[r2SCAN meta-GGA] amorphous oxide with a metal composition of In:Ga:Zn = 1:3:2, O atom (bonded to 1 Ga and 2 Zn at 1.80 to 1.94 Å) (the higher in coupling of 2 such), undefected host, quenched structure no. 4 (remark: such values missed their lab check; a learned potential made the glass): quadrupole coupling C_Q of ¹⁷O = 5.50 MHz, field-gradient asymmetry η = 0.42
[B3LYP-D4/C-PCM] second transition state (TS2) for breaking the Si-N bond of the Si3N4 model cluster Si(OH)2F-NHSiH3 with HF in water, 3 further explicit waters, etchant at 1 mol/L, associative path; at this point: H transfer: Si-N distance (bond to the leaving group) = 1.801 Å, magnitude of the imaginary frequency = 791 cm-1
[B2GP-PLYP-D3(BJ)//ωB97X-D3(BJ)] gaseous AuCl3, name: gold trichloride (remark: not checked against measurements; spin-contaminated): vertical ionization energy = 11.05 eV
[DFT (PBEsol)] wurtzite-structure AlN with 33.3% of its cation sites occupied by Gd, biaxially strained (-1%) (0001) film, single Al32Gd16N48 SQS, coherent polarization reversal through the layered hexagonal phase: spontaneous polarization (half the charge switched along c) = 112.7 μC/cm²
[rev-vdW-DF2//r²SCAN+rVV10] β-phase PbF2(111), reaction Pb* + 2 F* + Sn(acac)2(g) → Pb vacancy + PbF(acac)(g) + SnF(acac)(g) at a top Pb atom (originally bonded to 7 F), 1.35 nm² surface cell (remark: r2SCAN+rVV10 missed its lab check on which materials etch; the vacancy's form may be peculiar to r2SCAN+rVV10): overall reaction energy per atom removed = 2.77 eV
[HSE06 (partly with r²SCAN force constants) + T-matrix and Boltzmann transport] 3C-SiC [F-43m], Al on C's site, charge +3, 2 unpaired electrons, Al relaxed off the site, like an interstitial beside a vacancy, no free-carrier scattering, 1e20 defects/cm³, 300 K, relaxation-time approximation (remark: the same calculation in r2SCAN missed its lab check on dopants that give free carriers; the defect's scattering is probably a little low; leaves out scattering by the defect's spin or reorientation; may not be converged in the phonon mesh; from a small supercell, whose images affect the defect strongly): phonon frequency (below which 50% of the heat is carried) = 1.9 THz, phonon mean free path (below which 50% of the heat is carried) = 3500 nm
[scalar-relativistic Hartree-Fock] isolated neutral Rb–Ir atom pair, lowest-energy spin-unrestricted solution found (remark: unlike r2SCAN's): net number of unpaired spins (0.35 Å apart) = 2
[DFT (PBEsol)] wurtzite GaN [P63mc], interstitial Ag, in the lowest form on its migration path (remark: a rival form or path lies close; not checked against measurements): relaxation volume (charge +1, Fermi level at the valence band top) = 19.8 Å³, relaxation volume (charge +1, Fermi level at the conduction band bottom) = 25.4 Å³